Simulation summary

We ran DFT-r2SCAN on a neutral vacancy on the zirconium sublattice (next to 3 Hf, 12 Zn and 1 Zr) in ordered Hf0.25Zr0.75Zn2 (space group P3m1) (36-atom supercell) and found that its mean outward NN displacement Δr around the defect is -0.023 Å and its largest displacement of a host atom is 0.261 Å. We ran DFT-HSE06 on Ni4CoSc5(110) surface (space group P4/mmm) (slab thickness = 8.8 Å) and found that its net magnetization is 0.11 μB per atom. When a platinum dopant on a copper site (4-fold site) in Cu3MgBa2Sb4 (space group C222) (on 1 of 9 sublattice sites) is calculated with DFT-r2SCAN, the DOS within ~0.4 eV of E_F is 0.230 states/eV per atom. We ran vdW-DF2 on a lithium dopant on a magnesium site (site 2 of 2) in Sn5ZnMg2O8 (space group Pmm2) (on 1 of 4 sublattice sites) (remark: doubtful: it includes the strain energy of another functional's geometry) and found that its energy of substitution is 1.88 eV. When neutral ruthenium on the titanium site in RuTiGe (space group Pnma) (24-atom host supercell, chemical potentials taken from the elemental phases) is calculated with SOGGA (remark: doubtful: it includes the strain energy of another functional's geometry), the formation energy E_f is 1.44 eV. We ran rVV10 on a neutral Cu interstitial in TiMoSeTe3 (space group P-1) (24-atom cell) (remark: doubtful: the average over energy may be far from the value at the Fermi level itself, and can even change the other way) and found that its DOS within ~0.4 eV of E_F is 0.582 states/eV per atom. We ran DFT-r2SCAN on Hg4CdMgS6 (space group Cm) and found that its mean Cd–neighbor distance (4 nearest neighbors) is 2.543 Å and its mean Mg–neighbor distance (4 nearest neighbors) is 2.452 Å. We ran DFT-PBEsol on an iron dopant on a tin site (site 3 of 4) in Sn4HfS3Se7 (space group P3m1) (on 1 of 12 sublattice sites) and found that its total spin magnetic moment of the cell is 1.91 μB and its highest spin moment of any atom is 1.994 μB.